Simulation summary

## PtIn$_2$O$_4$ [P2$_1$/c, No. 14]
r²SCAN+rVV10 results
G-modulus: 60 GPa
Young modulus: 161 GPa

## HAs$_3$O$_8$ [P1, No. 1]
r²SCAN+D4 results
magnetic moment: 0.00 μ_B/atom